DFT results

Adsorbed atomic O on the (111) surface of Rh (Fm-3m) (unreconstructed, with the A step (close-packed, with a square microfacet), on the vicinal (557) surface with terraces 13.1 Å wide, one O per 8.0 Å of step, with O at the step, in an hcp hollow, bonded to 2 Rh of the step's edge and 1 Rh of the terrace) was studied in PBEsol, where its height relative to the unrelaxed step edge equals 1.14 angstrom, its signed horizontal distance from the ideal, unrelaxed step edge (downhill positive) equals -0.66 angstrom and its minimum O-Rh distance equals 1.95 angstrom. Within PBEsol, adsorbed atomic N on the (110) surface of Mo (Im-3m) (unreconstructed, with the step along [1-11], on the vicinal (5 4 -1) surface with terraces 11.5 Å wide, one N per 8.1 Å of step, with N at the step, bonded to 2 Mo of the step's edge) is found to have a height relative to the unrelaxed step edge of 0.98 angstrom, a signed horizontal distance from the ideal, unrelaxed step edge (downhill positive) of 0.59 angstrom and a minimum N-Mo distance of 1.86 angstrom.